DFT results

F-43m BAs(111)B/R-3m SmSI(0001) was studied in r²SCAN+rVV10, where its work of separation equals 0.159 J/m² and its shortest distance across equals 3.57 Å.
Within r²SCAN+rVV10 with HSE06 band edges, the I-42d ZnSnAs2(110)/F-43m InP(110) heterojunction is found to have a valence offset (film less substrate) of 0.523 eV and a conduction offset (film less substrate) of -0.216 eV.
Within r²SCAN+rVV10 with HSE06 band edges, MoTe2 on MoSeS (remark: this method failed a lab check: barrier for holes) is found to have a hole barrier from the lower sheet into the upper of -1.14 eV.
the MoSeS/PtTeS vdW heterojunction was studied in r²SCAN+rVV10 with HSE06 band edges (remark: this method failed a lab check: barrier for holes), where its hole barrier from the lower sheet into the upper equals -0.133 eV.